Computed values

Within PBEsol, a (001) film of Sc4TiSb5 (about 14 Å thick ({100} on the underlying cubic axes), with Zr for the outermost Sc) is found to have an electronic density of states near the Fermi level (within about 0.2 eV) of 0.708 states/eV per atom. Within rVV10, rhombohedral Bi2 Mg1 Te4 in R-3m is found to have an average volume per atom of 33.6 Å³/atom. Within MACE-MPA-0 (machine-learned potential), tetragonal Mo1 Nb2 in I4/mmm is found to have an average volume per atom of 17.2 Å³/atom. Within vdW-DF2, a (0001) slab of rhombohedral Co2 Nb1 Ni1 in R-3m (6.2 Å thick film) is found to have a work function of 5.14 eV.